Computed values

Calculations on Nb4V (#166) (cell parameters taken from VMo4) with r2SCAN meta-GGA yield a product of resistivity and electron mean free path along the c direction of 4.316 10⁻¹⁶ Ω m².
Calculations on Co2LaGeSi (#107) with r2SCAN meta-GGA yield a product of resistivity and electron mean free path along the c direction of 9.264 10⁻¹⁶ Ω m².
With r2SCAN meta-GGA, we obtain for AlPtCa (#129) a product of resistivity and electron mean free path along the c direction of 37.77 10⁻¹⁶ Ω m².
With r2SCAN meta-GGA, we obtain for NiAuP (#129) a product of resistivity and electron mean free path along the c direction of 9.077 10⁻¹⁶ Ω m².
Calculations on YBa3 (#123) with DFT (PBEsol) yield a product of resistivity and electron mean free path along the c direction of 20.92 10⁻¹⁶ Ω m².
With r2SCAN meta-GGA, we obtain for Rh5Mo (#189) a product of resistivity and electron mean free path along the c direction of 5.015 10⁻¹⁶ Ω m².
Calculations on Ni3La2Ge (#187) with r2SCAN meta-GGA yield a product of resistivity and electron mean free path along the c direction of 35.36 10⁻¹⁶ Ω m².
With r2SCAN meta-GGA, we obtain for PtTiSi (#186) (cell parameters taken from TiCoSi) a product of resistivity and electron mean free path along the c direction of 21.49 10⁻¹⁶ Ω m².
With r2SCAN+rVV10, we obtain for TiNiSi4 (P4/mmm) a product of resistivity and electron mean free path along the c direction of 14.04 10⁻¹⁶ Ω m².
With DFT (PBEsol), we obtain for Cu2BaAs2 (#123) (remark: doubtful: two programs disagree under PBEsol) a product of resistivity and electron mean free path along the c direction of 16.74 10⁻¹⁶ Ω m².
With r2SCAN meta-GGA, we obtain for ZrPS (#129) a product of resistivity and electron mean free path along the c direction of 78.30 10⁻¹⁶ Ω m².
With SOGGA, we obtain for ZrNi2Ge2 (#139) a product of resistivity and electron mean free path along the c direction of 7.964 10⁻¹⁶ Ω m².
Calculations on Ga2Cu2YLa (#164) (cell parameters taken from LaYCu2Si2) with DFT (PBEsol) yield a product of resistivity and electron mean free path along the c direction of 12.15 10⁻¹⁶ Ω m².
With r2SCAN meta-GGA, we obtain for V3MoRu2 (P4/mmm) a product of resistivity and electron mean free path along the c direction of 13.96 10⁻¹⁶ Ω m².
Calculations on Cu3P2 (P-4m2) with DFT (PBEsol) yield a product of resistivity and electron mean free path along the c direction of 14.60 10⁻¹⁶ Ω m².
Calculations on SnCuCa2N (#123) with DFT (PBEsol) yield a product of resistivity and electron mean free path along the c direction of 19.49 10⁻¹⁶ Ω m².